Simulation summary

At the r²SCAN level, Cs5AgCl4 [I4/mmm] (+0.8% uniaxial strain along [001]) (remark: without LO-TO splitting) shows a top zone-centre optical mode of 131 cm^-1.

According to r²SCAN, ordered Ga0.4Al0.6As [I-4m2] has a static dielectric constant of 11.4.

At the PET-MAD-S 1.6 (machine-learned potential) level, ordered Sn0.0625Ge0.75Si0.1875 [P3m1] (under biaxial strain of -3% in the (0001) plane) shows an atomic volume of 22.0 Å³/atom.

At the MACE-MPA-0+D3(BJ) (machine-learned potential) level, B4 magnesium selenide shows an E − E_ZB of -1.44 meV per atom.

According to rSCAN, SeTe2 [P1] (remark: doubtful: the cells may differ in a second way, such as a distortion that only some of them made, so their differences needn't come from the stated change) has a calculated lowest direct band-gap energy E_dir of 0.811 eV.

According to r²SCAN+D3(BJ), AlInS3 [Cmc21] has a calculated bandgap of 2.53 eV.

At the HSE06 level, InYI4 [C2/m] shows a calculated bandgap of 1.79 eV.

According to GGA-PBEsol, Al3Fe2 [P-3m1] (using the Fe2Ga3 cell parameters) has a lowest ω_opt(Γ) (< 0 if imaginary) of 124.0 cm^-1.

According to HSE06, Pb3SeTe2 [Immm] has a calculated bandgap of 0.95 eV.

At the GGA-PBEsol level, TlAgRb2I4 [P2/m] (remark: without LO-TO splitting) shows a top zone-centre optical mode of 103 cm^-1.

At the PET-OMAD-S (machine-learned potential) level, Al4PAs2Sb [R3m] shows a bulk modulus B_0 of 65 GPa.

According to GGA-PBEsol, ScY3Mg2 [P4/mmm] (+3% uniaxial deformation along [100], cell otherwise fixed) has a DOS within ~0.2 eV of E_F of 1.495 states/eV per atom, a ΔE vs. the undeformed cell of 4.520 meV per atom and a uniaxial stress (tension positive) of 1.735 GPa.

According to AM05, Ga2V2Y [I4/mmm] (pressurized to 15 GPa) has a DOS within ~0.2 eV of E_F of 0.897 states/eV per atom.

At the LDA level, Al2CuAgTe4 [I-4] (+3% biaxial strain in (100), no Poisson relaxation) shows a calculated bandgap of 0.68 eV.

At the GGA-PBEsol level, Pb2CGe [P-4m2] shows an atomic volume of 24.6 Å³/atom.

According to r²SCAN, Nb8Ag [I4/mmm] (-1% biaxial strain in the (001) plane) has a lowest ω_opt(Γ) (< 0 if imaginary) of 110.4 cm^-1.

According to GGA-PBEsol, NaCaYF6 [P3] (remark: without LO-TO splitting) has a top zone-centre optical mode of 424 cm^-1.

According to GGA-PBEsol, CoPd5 [P-62m] (remark: without LO-TO splitting) has a top zone-centre optical mode of 233 cm^-1.

At the r²SCAN level, ordered ZnSe0.5Te0.5 [R3m] (under biaxial strain of +1% in the (0001) plane) shows a ΔE vs. the undeformed cell of 1.575 meV per atom and a mean in-plane normal stress in the tension-positive convention of 1.129 GPa.

At the HSE06 level, ordered Ge0.5Sn0.5 [Pmna] shows a calculated bandgap of 0.00 eV.

According to r²SCAN, HgRb2Te [Fm-3m] (remark: without LO-TO splitting) has a top zone-centre optical mode of 81 cm^-1.

At the HSE03 level, rhombohedral Ni3Se2 [R32] shows a DOS within ~0.2 eV of E_F of 0.352 states/eV per atom.

According to GGA-PBEsol, Na2Li3InO4 [C2] has a mean high-frequency relative permittivity of 3.647 and an orientationally averaged refractive index in the long-wavelength limit of 1.910.

According to r²SCAN, Ru2Al7 [P-31m] has an atomic volume of 14.7 Å³/atom.

At the HSE06+D3(BJ) level, Y2O2IBr [C2/m] shows an atomic volume of 21.4 Å³/atom.

According to HSE06, CuInBi [P63mc] has an E_f of 0.07 eV/atom.

According to HSE06, CoVGe [P63/mmc] has an atomic volume of 12.1 Å³/atom.

According to rMS-RPBEl, PtSi2 [Fm-3m] has a DOS within ~0.4 eV of E_F of 0.293 states/eV per atom.

According to GGA-PBEsol, ZnMnP2O7 [C2] has an electron band mass of 0.87 m_e.

At the PET-OMat-S (machine-learned potential) level, V2Mn3Al [Cmmm] (+1.6% uniaxial strain along [100], other dimensions held) (remark: without LO-TO splitting) shows a top zone-centre optical mode of 383 cm^-1.

At the HSE06 level, SnPd5Si [P4/mmm] shows an E_f of -0.80 eV/atom.

At the LDA level, ordered Zr0.5Ti0.5Sb [R-3m] shows a DOS within ~0.2 eV of E_F of 0.805 states/eV per atom and a mean carrier speed at the Fermi energy of 3.562 10⁵ m/s.